Simulation summary

Compound	Symmetry	Functional	Result
Rh2TaScSb2	Pmn21, orthorhombic	DFT (r2SCAN)	electron effective mass 0.83 m₀
InPtPdLa	P-3m1, trigonal	DFT (r2SCAN)	shear modulus μ 33.2 GPa; E 89.3 GPa; ν 0.34; mass density 10.4 g cm⁻³; incompressibility K 93.1 GPa; universal anisotropic index 0.12
PdRhNiTi	Pmmm, orthorhombic	DFT (r2SCAN)	product of resistivity and electron mean free path along the least favourable axis 17.6 ×10⁻¹⁶ Ω m²; degree of spin polarization of the current -24 %
MgAg2F4	Cmmm, orthorhombic	GW (G₀W₀@r2SCAN)	calculated band gap 4.12 eV